corundum-type In$_2$O$_3$, S atom occupying an O lattice site, in the growth that favours it most by r2SCAN with HSE06 band edges (remark: further charges may be stable) => charge-state +1 formation energy (E$_F$ at the VB maximum) 0.53 eV
tetragonal BaHfN$_2$ [P4/nmm], Nb atom occupying a Hf lattice site, in the growth that favours it most by r2SCAN with HSE06 band edges (remark: further charges may be stable) => charge-state +1 formation energy (E$_F$ at the VB maximum) -1.65 eV, charge-state 0 formation energy (E$_F$ at the VB maximum) 0.51 eV, charge-state -1 formation energy (E$_F$ at the VB maximum) 3.28 eV
triclinic Li$_8$Nb$_2$O$_9$ [P$\bar{1}$], Li on the Nb site, site 2i at 0.14 0.12 0.86, in the growth that favours it most by r2SCAN with HSE06 band edges (remark: further charges may be stable) => charge-state +1 formation energy (E$_F$ at the VB maximum) 2.33 eV, charge-state 0 formation energy (E$_F$ at the VB maximum) 3.50 eV, charge-state -1 formation energy (E$_F$ at the VB maximum) 5.62 eV, charge-state -2 formation energy (E$_F$ at the VB maximum) 8.01 eV, charge-state -3 formation energy (E$_F$ at the VB maximum) 10.70 eV, charge-state -4 formation energy (E$_F$ at the VB maximum) 13.81 eV
orthorhombic LiNb$_3$O$_8$ [Cmcm], Cl atom occupying an O lattice site, site 4c at 0 0.92 0.25, in the growth that favours it most by r2SCAN with HSE06 band edges (remark: further charges may be stable) => charge-state +1 formation energy (E$_F$ at the VB maximum) -2.70 eV, charge-state 0 formation energy (E$_F$ at the VB maximum) 1.33 eV
monoclinic K$_3$VO$_3$S [P2$_1$/m], missing O atom, site 4f at 0.05 0.52 0.24, in the growth that favours it most by r2SCAN with HSE06 band edges => charge-state +2 formation energy (E$_F$ at the VB maximum) -0.86 eV
double perovskite Ba$_2$InNbO$_6$, Mg atom occupying an In lattice site, in the growth that favours it most by r2SCAN with HSE06 band edges => charge-state -1 formation energy (E$_F$ at the VB maximum) 2.04 eV
hexagonal Hf$_2$N$_2$Se [P6$_3$/mmc], O atom occupying a N lattice site, in the growth that favours it most by r2SCAN with HSE06 band edges (remark: further charges may be stable) => charge-state +1 formation energy (E$_F$ at the VB maximum) -1.25 eV, charge-state 0 formation energy (E$_F$ at the VB maximum) 0.21 eV
rocksalt CaO [Fm$\bar{3}$m], Mg atom occupying a Ca lattice site, in the growth that favours it most by r2SCAN with HSE06 band edges => charge-state +1 formation energy (E$_F$ at the VB maximum) 0.47 eV
orthorhombic CsSbF$_4$ [Pbam], O atom occupying a F lattice site, site 4h at 0.16 0.1 0.5, in the growth that favours it most by r2SCAN with HSE06 band edges => charge-state 0 formation energy (E$_F$ at the VB maximum) 1.30 eV
K2NiF4-type Sr$_2$HfO$_4$, Al atom occupying a Hf lattice site, in the growth that favours it most by r2SCAN with HSE06 band edges (remark: further charges may be stable; The perfect crystal gains by a distortion that a defect or a carrier set off in another calculation, so it is probably unstable at 0 K, and these numbers are for the undistorted form) => charge-state 0 formation energy (E$_F$ at the VB maximum) 0.76 eV, charge-state -1 formation energy (E$_F$ at the VB maximum) 1.96 eV
monoclinic CdPtGeO$_5$ [C2/c], Al atom occupying a Ge lattice site, in equilibrium with the phases into which the crystal would decompose by r2SCAN with HSE06 band edges => charge-state 0 formation energy (E$_F$ at the VB maximum) 1.23 eV, charge-state -1 formation energy (E$_F$ at the VB maximum) 1.39 eV
cubic Sc2O3 [Ia-3], interstitial Al, in the growth that favours it most by r2SCAN with HSE06 band edges => charge-state +1 formation energy (E$_F$ at the VB maximum) 0.61 eV